DFT results

reaction Mo(EtCp)* → Mo* + (EtCp)* on Mo(110) by optB88-vdW//rev-vdW-DF2 (remark: the same calculation in rev-vdW-DF2 missed its lab check) -> activation energy (E_a) relative to the adsorbed reactant state 0.18 eV